{"formula": "HfZrO4", "sg": "Pc", "case": "Al on Zr's site next to interstitial H, polar orthorhombic phase, Hf and Zr in alternate (001) planes, charge -2", "xc": "r2SCAN", "Bader charge of one O atom 2.6 Å from the defect center [e]": -1.42, "Bader charge of one Zr atom 2.8 Å from the defect center [e]": 2.66, "Bader charge of one O atom 3.1 Å from the defect center (lower value of the 2 types at that distance) [e]": -1.42, "Bader charge on a single O atom at 3.1 Å from the defect centre, the higher of 2 distinct values there [e]": -1.33, "mean QTAIM charge q(O) of 2 atoms 3.3 Å from the centre of the defect [e]": -1.36, "Bader charge of one O atom 3.4 Å from the defect center [e]": -1.39}
{"formula": "α-cristobalite SiO2(101) with 4.9 single silanols per nm²", "case": "O atom (in F4HOW; bonded to H and W; donating an H bond to O) of the adsorbed product of the step O-WF5* + H2O → O-WF4(OH)* + HF (earlier: WF6 binds at O-H and loses F as HF), coverage 0.61 per nm²", "xc": "r2SCAN on r2SCAN+rVV10 geometries", "remark": "the product may have lower forms", "ground-state QTAIM charge of O [e]": -1.12, "Bader charge on core-ionised O, counting the hole's positive charge [e]": -0.72, "extra electrons in the adsorbate's Bader volumes with the core hole relative to the ground state (overestimate of charge transfer)": 0.21}
{"formula": "hydroxylated α-Al₂O₃(0001) surface with 15.3 bridging OH groups per nm²", "case": "surface O atom (bonded to H and Al, and to Al of the adsorbate; donating 2 H bonds to O; 0.2 Å above the adsorbate-free surface's top heavy atom) beside the adsorbed product of the step O-H* + O-AlEt2* → (O)2AlEt* + C2H6 (earlier: AlEt3 monomer binds at O-H and loses Et as C2H6), surface coverage 0.73 nm⁻²", "xc": "r2SCAN on r2SCAN+rVV10 geometries", "remark": "the product may have lower forms", "ground-state QTAIM charge of O [e]": -1.56, "Bader charge on core-ionised O, counting the hole's positive charge [e]": -0.97}
{"formula": "m-hafnia", "case": "Si-N pair (Si_Hf–N_O), q = -1, 4-fold coordinated O site, host O–Hf bond lengths 2.14–2.25 Å", "xc": "r2SCAN", "Bader charge of one O atom 1.9 Å from the defect center [e]": -1.45, "Bader charge of one O atom 2.1 Å from the defect center [e]": -1.49, "Bader charge of one O atom 2.5 Å from the defect center [e]": -1.48, "Bader charge of one Hf atom 2.5 Å from the defect center [e]": 2.61, "Bader charge of one O atom 2.6 Å from the defect center [e]": -1.29, "Bader charge of one O atom 2.7 Å from the defect center [e]": -1.29}